First-principles data

HSE06 ΔSCF on r2SCAN+rVV10 geometries predicts that an F atom (in C4F5; bonded to C; F-C 1.30 Å) of reacted hexafluorobutadiene (split into C5H3F5 (with CH3 from the slab, with no bond to the surface) and F (on Si)) on amorphous SiO2 with a surface Si-CH3 density of 4.1 nm⁻² (adsorbate coverage of 0.69 per nm²) (remark: not checked against measurements; one small patch, and a learned potential made the glass; other products may be lower) has a F 1s chemical shift referenced to F bonded to C in gas-phase C4F6 (F–C 1.35 Å) of -0.11 eV.
PBEsol ΔSCF on r2SCAN+rVV10 geometries predicts that an F atom (bonded to C; one of 3 alike) of intact adsorbed CF3COOH on pristine p(2×2)-reconstructed Ge(100) with buckled dimers (adsorbate coverage of 0.78 per nm²) (remark: not checked against measurements) has a chemical shift ΔEb of the fluorine 1s binding energy relative to fluorine bonded to carbon in CF3COOH vapour of -2.23 eV.